DFT results

With DD-PBE0 on HSE06 geometries, we obtain for the complex formed by substitutional magnesium on the aluminum site and substitutional fluorine on the oxygen site in θ-aluminum(III) oxide in C2/m, No. 12 (charge +1, spin 1/2, on the O site with 3 Al at a mean 1.83 Å and the Al site with 6 O at a mean 1.93 Å, about C1 symmetry, nucleus: Al with 6 O at 1.87 to 1.98 Å, 1.98 Å from the atom with the most spin) (remark: HSE06, which gave the structure, may spread the hole too far) a ²⁷Al quadrupolar coupling constant of 5.16 MHz and a net spin within the atom's Voronoi cell of -0.006 electrons.
Calculations on the complex formed by substitutional yttrium on the aluminum site and substitutional hafnium on the aluminum site in aluminium nitride (charge -1, spin 1, about Cs symmetry, nucleus: Al with 4 N at 1.86 to 1.93 Å, 3.05 Å from the atom with the most spin) with PBEsol on HSE06 geometries yield a ²⁷Al quadrupolar coupling constant of -3.22 MHz and a net spin within the atom's Voronoi cell of 0.015 electrons.